Simulation summary

1. InGaZnO₄ (amorphous, low density, 5.53 g/cm³), In atom (bonded to 5 O and 1 H; to 6 O without the defect; 1.80 Å from the defect) at an O vacancy holding one H (charge -1; as H on metal; the missing O was bonded to 2 In, 1 Ga and 1 Zn; nearest metals Zn at 1.6 Å, In at 2.0 Å, In at 2.7 Å, Ga at 3.3 Å and Zn at 3.4 Å): r²SCAN (remark: such values missed their lab check, which had only other elements; a learned potential made the glass; metals trap two of the electrons, and in HSE06 such forms are almost never as stable as charge +1; includes a lasting rearrangement of the glass) ¹¹⁵In quadrupolar coupling constant C_Q -292 MHz, EFG asymmetry parameter η 0.37